rigid-ion Morse (force field) predicts that cubic SrTiO3 [Pm-3m] (+1.6% uniaxial strain along [111]) has a lowest zone-center optical phonon frequency (negative if imaginary) of 156.1 1/cm.
PET-OMAD-S (machine-learned potential) gives rhombohedral SiGe [No. 166] a lowest zone-center optical phonon frequency (negative if imaginary) of 69.52 1/cm.
PET-OMat-S (machine-learned potential) predicts that cubic Cu-In compound CuIn2 [No. 225] (at the lattice parameters of AuIn2) has a lowest zone-center optical phonon frequency (negative if imaginary) of 83.96 1/cm.
PET-OMat-S (machine-learned potential) predicts that rhombohedral AgCrSe2 (silver chromium diselenide) [No. 160] has a lowest zone-center optical phonon frequency (negative if imaginary) of 38.56 1/cm.
PBEsol gives hexagonal Al-Li compound AlLi [No. 187] a lowest zone-center optical phonon frequency (negative if imaginary) of 210.7 1/cm.
PET-OMat-S (machine-learned potential) predicts that cuprite dicopper oxide (+0.75% isotropic strain within the (001) plane) has a lowest zone-center optical phonon frequency (negative if imaginary) of 33.86 1/cm.
MACE-MPA-0 (machine-learned potential) predicts that trigonal Pt3Ni4Ge3Si [No. 156] has a lowest zone-center optical phonon frequency (negative if imaginary) of 25.76 1/cm.
PET-MAD-S 1.6 (machine-learned potential) predicts that In5AlP2As4 [Pm] has a lowest zone-center optical phonon frequency (negative if imaginary) of 43.94 1/cm.
r²SCAN gives tetragonal Ga2Al2PAs3 [No. 115] (-0.5% isotropic strain within the (001) plane) a lowest zone-center optical phonon frequency (negative if imaginary) of 76.08 1/cm, an ε∞ (isotropic average) of 9.315 and a directionally averaged long-wavelength refractive index of 3.052.
PBE predicts that rhombohedral tantalum niobium carbide TaNb3C3 [No. 160] has a lowest zone-center optical phonon frequency (negative if imaginary) of 72.24 1/cm.
MACE-MPA-0 (machine-learned potential) gives tetragonal Ge2Si [No. 119] a lowest zone-center optical phonon frequency (negative if imaginary) of 91.21 1/cm.
PBE gives trigonal AlBN2 [No. 156] a lowest zone-center optical phonon frequency (negative if imaginary) of 304.1 1/cm and an ε∞ (isotropic average) of 4.912.
MACE-MPA-0 (machine-learned potential) predicts that YNbO4 [P21] has a lowest zone-center optical phonon frequency (negative if imaginary) of 95.24 1/cm.
PET-OMAD-S (machine-learned potential) predicts that B4AsSb3 [Amm2] has a lowest zone-center optical phonon frequency (negative if imaginary) of 87.84 1/cm.
PBEsol predicts that rhombohedral scandium indium nitride ScInN2 [No. 166] (+1.5% isotropic strain within the (0001) plane) has a lowest zone-center optical phonon frequency (negative if imaginary) of 127.6 1/cm.
PBE gives orthorhombic hafnium tin oxide HfSnO4 [No. 65] a lowest zone-center optical phonon frequency (negative if imaginary) of 117.2 1/cm.
PBEsol predicts that rhombohedral ZnSiN2 (zinc silicon nitride) [No. 160] ((0001) biaxial strain, ε∥ = +2.4%, ε⊥ = 0) has a lowest zone-center optical phonon frequency (negative if imaginary) of 167.2 1/cm.
MS2 gives a two-dimensional (2D) nanosheet of P (phosphorus) (biaxially strained in plane by +1.6%) a lowest zone-center optical phonon frequency (negative if imaginary) of 156.4 1/cm.
PET-OMat-S (machine-learned potential) gives tetragonal lanthanum bismuth aluminum oxide LaBiAl2O6 [No. 121] a lowest zone-center optical phonon frequency (negative if imaginary) of -120.6 1/cm.
LDA gives rock salt yttrium monoselenide (-1.2% isotropic strain within the (001) plane) a lowest zone-center optical phonon frequency (negative if imaginary) of 217.0 1/cm.
MACE-MPA-0 (machine-learned potential) gives trigonal calcium cadmium arsenide CaCd2As2 [No. 164] ((0001) biaxial strain, ε∥ = +3%, ε⊥ = 0) a lowest zone-center optical phonon frequency (negative if imaginary) of 55.58 1/cm.
MACE-MPA-0 (machine-learned potential) predicts that chalcopyrite copper gallium selenide ([110] axis strained uniaxially by +1%) has a lowest zone-center optical phonon frequency (negative if imaginary) of 64.12 1/cm.
PET-OMAD-S (machine-learned potential) predicts that tetragonal titanium palladium germanide TiPdGe [No. 129] has a lowest zone-center optical phonon frequency (negative if imaginary) of 74.51 1/cm.
PET-MAD-S 1.6 (machine-learned potential) gives monoclinic SbAlP2 [No. 8] a lowest zone-center optical phonon frequency (negative if imaginary) of 61.62 1/cm.
PBEsol gives cubic platinum beryllium silicide Pt2BeSi [No. 225] (at the lattice parameters of Pt2BeGa) a lowest zone-center optical phonon frequency (negative if imaginary) of 78.59 1/cm.
PET-OMat-S (machine-learned potential) predicts that tetragonal Sn4SeTe3 [No. 123] (-1.5% isotropic strain within the (001) plane) has a lowest zone-center optical phonon frequency (negative if imaginary) of -53.59 1/cm.
PBE predicts that Li8Se3O [Pm-3m] has a lowest zone-center optical phonon frequency (negative if imaginary) of -137.3 1/cm and an ε∞ (isotropic average) of 4.221.
PBEsol gives CuInSe2 [P-4m2] (-2% biaxial strain in the (001) plane) a lowest zone-center optical phonon frequency (negative if imaginary) of 50.99 1/cm.
LDA gives Bi2Te2S [R3m] a lowest zone-center optical phonon frequency (negative if imaginary) of 44.53 1/cm.
SevenNet-l3i5 (machine-learned potential) predicts that hexagonal Rh-Co compound RhCo [No. 187] (+1.2% isotropic strain within the (10-10) plane) has a lowest zone-center optical phonon frequency (negative if imaginary) of 125.3 1/cm.
PBEsol gives a two-dimensional (2D) nanosheet of PtS2 (platinum(IV) sulfide) a lowest zone-center optical phonon frequency (negative if imaginary) of 298.5 1/cm.
MACE-MPA-0 (machine-learned potential) predicts that rhombohedral lithium vanadium osmium oxide Li2VOsO6 [No. 146] has a lowest zone-center optical phonon frequency (negative if imaginary) of 128.2 1/cm.